Hf2 Mo1 Pd1 (P4/mmm, No. 123) was studied in DFT (PBEsol), where its C13 equals 117.7 GPa, its C33 equals 254.8 GPa, its C44 equals 61.93 GPa, its isotropic Poisson ratio (VRH) equals 0.333, its speed of sound (longitudinal, polycrystalline) equals 4.397 km s⁻¹ and its vt (polycrystal) equals 2.202 km s⁻¹. Within DFT (PBEsol), Hf1 Mo1 N6 Zr4 (P3m1, No. 156) is found to have a DOS within ~0.4 eV of EF of 0.402 states/eV per atom. Cu1 Pd1 Ta10 (P-1, No. 2) was studied in DFT (PBEsol), where its volume equals 17 Å^3/atom. Within r2SCAN meta-GGA, a neutral Ga vacancy defect (VGa) (site 5 of 5) in Ga5 N2 P3 (Cm, No. 8) (30-atom supercell, referenced to the pure elements) is found to have a ΔEf of 3.3 eV. Within r2SCAN meta-GGA, Br2 I2 In2 Sn1 (C2/m, No. 12) is found to have an effective mass of electrons of 0.57 m_e. Within HSE06 hybrid DFT, O3 Sc1 Y1 (R-3, No. 148) is found to have a formation energy of -3.7 eV/atom. Cu4 Ni1 Zr1 (F-43m, No. 216) was studied in r2SCAN+rVV10, where its DOS within ~0.4 eV of EF equals 0.473 states/eV per atom. Within r2SCAN meta-GGA, O2 S7 W3 (Cmmm, No. 65) is found to have a S–neighbour distance averaged over the 2 closest atoms of 2.312 Å.